First-principles data

Crystal  Space group  Case  Method  Remark  Result  experimental value
2H-MoTe2  P63/mmc  -0.5% uniaxial strain along [11-20]  PBEsol on HSE06 bands + SOC  doubtful  one-third of the trace of the electron mobility tensor at 300 K 155.0 cm² V⁻¹ s⁻¹  -
cadmium zinc selenide Cd2Zn5Se7  R3m, rhombohedral  using the Cd2Zn5S7 cell parameters  PBEsol  -  theoretical band-gap energy 1.10 eV  -
potassium mercury indium selenide KHg2InSe4  I222, orthorhombic  -  PBEsol  -  speed of sound (shear waves, polycrystal) 1.238 km/s; θ_D^el 132.3 K  -
HfZrCSi  Pmn21, orthorhombic  -  PBEsol  -  mean atomic volume 15.5 Å3/atom  -
GeSnO4  Cc  -  r²SCAN  -  density 3.775 g cm⁻³; average nearest-neighbour interatomic distance 1.774 Å; unit-cell parameter a 5.371 Å; b lattice parameter 9.400 Å; lattice parameter c 8.902 Å; conventional unit-cell parameter β 91.68 °  -
CdZn2Se2Te  P3m1, trigonal  -  MN12-SX  -  theoretical lowest direct bandgap 0.708 eV  -
Na3AsSe4  I-42m, tetragonal  using the Na3SbSe4 cell parameters  HSE06  -  theoretical lowest direct bandgap 2.572 eV  -
HfTaZn intermetallic  Fmmm, orthorhombic  -  PBEsol  -  speed of sound (longitudinal, polycrystalline) 4.224 km/s; speed of sound (shear waves, polycrystal) 2.201 km/s; θ_D^el 283.5 K  -
zinc-blende AlN  -  sheared by +1.2% between the [001] and [110] axes  LDA  -  strain energy per atom 0.871 meV per atom; τ 2.287 GPa  -
HfZr3Ga4  Cm  -  PBEsol  -  frequency of the lowest Γ-point optical mode (negative values denote imaginary frequencies) 70.43 1/cm  -
GaAl3As2Sb2  Cm, monoclinic  -  r²SCAN  -  mean atomic volume 26.0 Å3/atom  -
Ca2AuMg intermetallic  P4/mmm, tetragonal  -  OFR2  -  E_f -0.35 eV atom⁻¹  -
gold thallium titanium sulfide Au3TlTiS4  P-43m, cubic  -  PBEsol  -  mean atomic volume 23.9 Å3/atom  -
Ti4VPd3 intermetallic  P4/mmm, tetragonal  -  PET-MAD-S 1.6 (machine-learned potential)  -  bulk elastic modulus 142 GPa  -
titanium vanadium niobium nitride TiVNb2N2  Imm2, orthorhombic  -  PET-OMAD-S (machine-learned potential)  -  frequency of the lowest Γ-point optical mode (negative values denote imaginary frequencies) 170.6 1/cm  -
lithium aluminum indium selenide Li2AlInSe4  I-4, tetragonal  -  r²SCAN  -  mean atomic volume 24.7 Å3/atom  -
SrMgLa2  Pmm2  -  HSE06  without LO-TO splitting  maximum zone-center phonon frequency (no LO-TO splitting) 169 1/cm  -
CsTlCu2Br2Cl2  C2, monoclinic  -  PET-OMAD-S (machine-learned potential)  -  E_f -0.89 eV atom⁻¹  -
Sc3VRu4 intermetallic  P4/mmm, tetragonal  -  HSE12  -  theoretical band-gap energy 0.00 eV  -
barium copper silver oxide Ba2Cu3AgO4  C2/m, monoclinic  uniaxially strained by -2% along [010]  HSE06  -  theoretical band-gap energy 2.93 eV  -
zinc gallium oxide Zn2Ga2O5  R3m, rhombohedral  -  vdW-DF-cx  -  theoretical lowest direct bandgap 1.311 eV  -
SrMg2Sn2 intermetallic  I4/mmm, tetragonal  -  HSE06  without LO-TO splitting  maximum zone-center phonon frequency (no LO-TO splitting) 286 1/cm  -
ScAuGe  P63mc  -  PBEsol  -  theoretical band-gap energy 0.00 eV  -
L12 MnNi3  Pm-3m, cubic  -0.8% (001) biaxial strain  PBEsol+DMFT  -  theoretical band-gap energy 0.00 eV  unstrained MnNi3 (ordered fcc, Pm-3m): band gap = 0 eV (metallic, no gap)